First-principles data

- YMn4Ga4Al4 in I4/mmm, double counting: fixed, kelvin: 600, wavelength: 633: r2SCAN+DMFT at 600 K with a fixed double counting DMFT reflectance at 633 nm 51 %, optical absorption coefficient α at λ = 633 nm (DMFT) 57.4 per μm, DMFT optical spectral weight below 0.5 eV relative to band theory 83 %, fraction of incident solar energy absorbed by the flat metal surface in DMFT 45 %, daylight transmittance of a 10 nm film of the metal from dynamical mean-field theory 24 %